crystal & symmetry & case & theory & remark & result \\
\hline
Cr2MoSi & Ama2, No. 40 & - & r²SCAN & - & formation enthalpy -0.16 eV atom⁻¹ \\
InAlSb2 & P-4m2 & +0.8% biaxial strain in the (001) plane & r²SCAN & - & computed E_g^dir 0.867 eV \\
CsCdAs & P4/nmm, No. 129 & - & HSE & - & computed E_g^dir 0.905 eV \\
WMoRh2 & Cmmm, No. 65 & - & OFR2 & - & formation enthalpy -0.17 eV atom⁻¹ \\
NbVC & I-42d & - & HSE & - & atomic volume 12.4 Å^3/atom \\
WRuNi2 & P4/mmm, No. 123 & - & HISS & - & bulk modulus 312 GPa \\
Cr2IrRh & P4/mmm, No. 123 & - & DFT-LDA & - & DOS within ~0.4 eV of E_F 1.067 states/eV per atom \\
MgAs2 & I4122, No. 98 & - & GGA-PBEsol & - & atomic volume 23.7 Å^3/atom \\
BaCdOPo & P63mc, No. 186 & - & GGA-PBEsol & - & formation enthalpy -1.44 eV atom⁻¹ \\
GeZr2TiO8 & Cmm2, No. 35 & on the lattice of HfZr2TiO8 & GW (G0W0 from HSE06) & - & computed E_g^dir 4.064 eV \\
Tl3BiTe4 & I4/mmm, No. 139 & - & r²SCAN & without LO-TO splitting & highest Γ-point phonon frequency 98 cm^-1 \\
VMo2Co9 & P-3m1, No. 164 & - & r2SCAN+rVV10 & - & atomic volume 10.9 Å^3/atom \\
Ti5HfCN5 & P3m1 & - & HSE & - & computed band gap E_g 0.00 eV \\
MgAg2GeS4 & P-42m & on the lattice of MgAg2SnS4 & r²SCAN & - & average nearest-neighbor distance 2.384 angstrom; average Ge-site bond length (4 nearest neighbors) 2.266 angstrom \\
Ca3Sn & Pm-3m & - & HISS & - & computed band gap E_g 0.00 eV \\
Y2AlAg & Fm-3m, No. 225 & - & r2SCAN+SOC & - & atomic volume 24.1 Å^3/atom \\